Computed values

compound & symmetry & system & theory & remark & result & experimental value \\
\hline
NbHfLaO$_{6}$ & P312 & - & r2SCAN & - & effective mass of electrons 1.74 m0 & - \\
Cs2PdTe2 & Immm & - & LDA & - & hole effective mass (harmonic mean over directions) 0.846 m0 & - \\
Sn$_{2}$YN$_{3}$ & I4/mmm & - & r2SCAN & - & density ρ 7.056 g cm⁻³; mean NN distance 2.416 angstrom; cell parameter a 3.416 angstrom; c-axis length 14.86 angstrom; average Sn-site bond length (6 nearest neighbors) 2.436 angstrom & - \\
CS$_{2}$ & P4$_{2}$/mnm & - & r2SCAN+D3(BJ) & - & cell parameter a 5.266 angstrom; c-axis length 5.820 angstrom; density ρ 1.566 g cm⁻³; mean NN distance 1.551 angstrom & CS2 (Cmce): density = 1.554 g/cm³ \\
C$_{9}$H$_{5}$N & P-1 & ε$_{biax}$ = +1.5% in the (001) plane & r2SCAN+D3(BJ) & - & calculated lowest direct bandgap 3.186 eV & - \\
Fe5Co6In & Immm & -1.6% biaxial strain in the (001) plane & PBEsol & - & N(E) within ~0.4 eV of E$_{F}$ 0.831 states/eV per atom; spin polarization near the Fermi level -58.75 %; largest on-site spin moment 2.775 μB; energy relative to the unstrained structure 7.421 meV/atom; half-trace of the in-plane stress tensor (compression negative) -6.711 GPa & - \\
BiGaNi$_{2}$Hf$_{2}$ & P-4m2 & - & SCAN & - & calculated lowest direct bandgap 0.363 eV & - \\
LiAlSnSe4 & I-4 & - & PET-MAD-S 1.6 (machine-learned potential) & - & incompressibility 26 GPa & - \\
CoVSi & R-3m & - & r2SCAN-L & - & calculated lowest direct bandgap 0.299 eV & - \\
IrLaH$_{6}$ & R-3m & - & PET-OMat-S (machine-learned potential) & - & incompressibility 65 GPa & - \\
F & Fmmm & - & HSE06+D3 & - & cell parameter a 3.269 angstrom; b 5.310 angstrom; c-axis length 7.344 angstrom; density ρ 1.980 g cm⁻³; mean NN distance 1.389 angstrom & F2 (solid): density = 1.9 g/cm³ \\
ordered Mg$_{0.25}$Cd$_{0.75}$Te & I-42m & ε$_{biax}$ = -0.75% in the (110) plane & r2SCAN & - & atomic volume 34.6 Å³ per atom & - \\
C30H12O4 & P-1 & - & HSE06+D3(BJ) & doubtful: it includes the strain energy of another functional's geometry & formation energy -0.13 eV per atom & - \\
Rh$_{2}$Nb & Fd-3m & keeping the NbCo$_{2}$ lattice & r2SCAN-L & - & calculated band gap E$_{g}$ 0.00 eV & - \\
Cu$_{2}$SrS$_{2}$ & P-3m1 & - & LDA & doubtful: it includes the strain energy of another functional's geometry & formation energy -1.04 eV per atom & - \\
AuAsS & Pca2$_{1}$ & ε$_{biax}$ = +3% in the (001) plane & HSE06+D3 & - & maximum distance from As to its first-shell neighbors 2.488 angstrom; strain perpendicular to the (001) plane -0.862 % & - \\